Simulation summary

fcc Rh(111) / 1 atomic plane of bcc Ta(110) / fcc Rh(111) junction, bottom-to-top order, 11:9:11 commensurate interface supercell (surface cells per layer), max. strain 0.4%, layer-to-layer twist of close-packed rows 5°, then 5°, top electrode twinned with respect to the bottom one; DFT-r2SCAN (remark: an idealized interface); interface distance d_int between Ta and the top Rh: 2.21 Å; separation of the closest Ta–Rh atom pair across the boundary between the Ta and the upper Rh: 2.62 Å
MnP-type NiSi(010) / CsCl-type IrAl(110) junction, from bottom to top, interface supercell of 4:9 surface cells, strain no more than 1.9%, close-packed rows 9° off those of the crystal before; DFT-r2SCAN (remark: an idealized interface); interlayer spacing (between the lower NiSi and the upper IrAl): 2.12 Å; smallest nearest-neighbour Si–Al separation between the lower NiSi and upper IrAl crystals: 2.49 Å; smallest nearest-neighbour Si–Ir separation between the lower NiSi and upper IrAl crystals: 2.32 Å; smallest nearest-neighbour Ni–Al separation between the lower NiSi and upper IrAl crystals: 2.38 Å; smallest nearest-neighbour Ni–Ir separation between the lower NiSi and upper IrAl crystals: 2.53 Å